{"formula": "Bi3Se4", "sg": "R-3m", "case": "Ga substituting for Bi (site 2 of 2), 1 in 12", "xc": "SevenNet-0 (machine-learned potential)", "remark": "doubtful: it includes the strain energy of another functional's geometry", "substitution energy [eV]": -0.15}
{"formula": "orthorhombic Ga3PtZr4", "sg": "No. 25", "case": "substitutional palladium impurity at the platinum site (Pd_Pt), substitution level 1/4", "xc": "r2SCAN", "substitution energy [eV]": 1.07}
{"formula": "Ti2AlC MAX phase", "sg": "P63/mmc", "case": "Cl substituting for C, 1 in 8", "xc": "PBEsol", "substitution energy [eV]": 1.26}
{"formula": "tetragonal Ni2PdFeN", "sg": "No. 123", "case": "substitutional aluminum impurity at the iron site (Al_Fe), substitution level 1/6", "xc": "SevenNet-l3i5 (machine-learned potential)", "substitution energy [eV]": -1.60}
{"formula": "monoclinic Zn4Mg2Se3Te3", "sg": "No. 8", "case": "substitutional antimony impurity at the tellurium site (Sb_Te) (next to 4 Zn), substitution level 1/9", "xc": "PBEsol", "remark": "doubtful", "substitution energy [eV]": 1.50}
{"formula": "tetragonal Ni2FeNb", "sg": "No. 139", "case": "substitutional zirconium impurity at the niobium site (Zr_Nb), substitution level 1/9", "xc": "r2SCAN", "substitution energy [eV]": -0.30}
{"formula": "Sr2MnPt7P3", "sg": "F222", "case": "B substituting for P (4-fold site), 1 in 6", "xc": "PBEsol", "substitution energy [eV]": 2.10}
{"formula": "L12 Rh3Ti", "case": "substitutional platinum impurity at the titanium site (Pt_Ti), substitution level 1/8", "xc": "BEEF-vdW", "substitution energy [eV]": 2.50}
{"formula": "hexagonal WSSe", "sg": "No. 187", "case": "substitutional bromine impurity at the sulfur site (Br_S), substitution level 1/8", "xc": "r2SCAN+D3(BJ)", "substitution energy [eV]": 1.96}
{"formula": "rhombohedral NbHf4C5", "sg": "No. 166", "case": "substitutional phosphorus impurity at the carbon site (P_C) (site 3 of 3), substitution level 1/20", "xc": "SevenNet-0 (machine-learned potential)", "substitution energy [eV]": 0.22}
{"formula": "cinnabar-type CdTe", "sg": "P3121", "case": "Rh substituting for Cd, 1 in 12", "xc": "OFR2", "substitution energy [eV]": 1.51}
{"formula": "monoclinic Sn2AgAu7Sb2", "sg": "No. 12", "case": "substitutional aluminum impurity at the tin site (Al_Sn), substitution level 1/8", "xc": "PBEsol", "substitution energy [eV]": -0.22}
{"formula": "orthorhombic V2CaO5", "sg": "No. 59", "case": "substitutional nitrogen impurity at the oxygen site (N_O) (next to 1 V), substitution level 1/20", "xc": "PBEsol", "remark": "not the ground state", "substitution energy [eV]": 2.87}
{"formula": "tetragonal AgPd3S4", "sg": "No. 84", "case": "substitutional nitrogen impurity at the sulfur site (N_S), substitution level 1/16", "xc": "r2SCAN+D3(BJ)+SOC", "remark": "doubtful: it includes the strain energy of another functional's geometry", "substitution energy [eV]": 3.27}
{"formula": "rhombohedral PtV3Hf2", "sg": "No. 166", "case": "substitutional zinc impurity at the platinum site (Zn_Pt), substitution level 1/4", "xc": "vdW-DF2", "remark": "doubtful: it includes the strain energy of another functional's geometry", "substitution energy [eV]": 1.76}
{"formula": "orthorhombic AlZn3Y4", "sg": "No. 47", "case": "substitutional hafnium impurity at the yttrium site (Hf_Y) (next to 2 Al and 6 Zn), substitution level 1/16", "xc": "PBEsol", "substitution energy [eV]": 0.61}